Calculated properties

HSE06 with spin-orbit coupling, on the junction's k-mesh gives beta-CdC2O4 a computed SOC-included band gap of the junction's host crystal of 5.09 eV.
HSE06 with spin-orbit coupling, on the junction's k-mesh gives LiCuIn2Te4 in I-4 a computed SOC-included band gap of the junction's host crystal of 1.26 eV.